Calculated properties

formula, theory, remark, density [g/cm³], Young's modulus [GPa], mean coordination of the cations, mean bond length [Å], formation energy [eV/atom]
ZrTiTaLuOx glass (Zr:Ti:Ta:Lu = 45:27:21:7), r2SCAN+rVV10, a learned potential made the glass, 6.055, 132, 6.21, 2.069, -3.44
InSiWOx glass (In:Si:W = 73:14:13), r2SCAN+rVV10, a learned potential made the glass, 6.383, 97.0, 5.41, 2.066, -2.05